Formula	Case	Functional	Remark	Result
SiO2/4H-SiC(11-20)	Si atom (bonded to 1 H at 1.48 Å and 3 C at 1.82 to 1.92 Å; 0.8 Å into the 4H-SiC from the interface) in a stack	r²SCAN ΔSCF on HSE06 geometries	atoms' shifts narrowly missed their lab check; one small model of the interface; the frozen core made Si's shifts 12% too large in test molecules	ΔEB(Si 2p) referenced to the average line position inside the 4H-SiC layer -0.31 eV
diamond cubic silicon	As_Si–As_Si, charge 0, atom: Si with 3 Si at 2.34 to 2.36 Å and 1 As at 2.40 Å, 2.4 Å from the defect	r²SCAN ΔSCF	such values missed their lab check; one k-point can split like atoms by about 0.3 eV; the frozen core may make Si's shifts 10 to 20% too large	ΔBE(Si 2p) vs. defect-free bulk 0.24 eV; initial-state contribution to the Si 2p core-level shift relative to the perfect crystal 0.28 eV; ΔEB(Si 2p) due to final-state effects (vs. the pristine host) -0.04 eV
SiO2-on-silicon system with (110) substrate orientation	Si atom (bonded to 4 Si at 2.35 to 2.36 Å; 2.5 Å from the defect's centre; 8.4 Å into the Si from the interface) at interstitial H (charge -1; 8.2 Å into the Si from the interface) in a stack	HSE06 ΔSCF	atoms' shifts narrowly missed their lab check; one small model of the interface; the frozen core made Si's shifts 12% too large in test molecules	Si 2p core-level shift (CLS) referenced to the same atom in the defect-free cell -0.38 eV